First-principles data

O4 U1 Zr1 (P-1, No. 2) / DFT-r2SCAN / formation energy: -3.66 eV per atom
CoCl2 (Cmce) / r2SCAN+rVV10 / volumetric mass density: 3.46 g cm⁻³ / energy above the convex hull of competing phases: -227 meV/atom / cohesive energy of the solid: 3.61 eV per atom; vs experiment: CoCl2 (R-3m): cohesive energy = 3.47 eV per atom; CoCl2 (hexagonal, R-3m): density = 3.36 g/cm³ (298 K)
Na2CdO2 (Pbcn) / DFT-PBE / volumetric mass density: 4.13 g cm⁻³ / energy above the convex hull of competing phases: -6 meV/atom / cohesive energy of the solid: 3.01 eV per atom
Gd1 N1 (Fm-3m, No. 225) / DFT-PBE / incompressibility: 148 GPa
Be1 Ca1 F6 Li2 (F222, No. 22) / r2SCAN0 / calculated band gap: 10.90 eV
Ta4GeAs3 (P-6m2) / DFT-r2SCAN / atomic volume: 17.4 Å^3/atom
AgVO3 (Pbcm) / DFT-PBE / net spin moment: 0.00 μ_B/atom
CsNa2Bi (Pmmn) / r2SCAN+rVV10 / formation energy: -0.51 eV per atom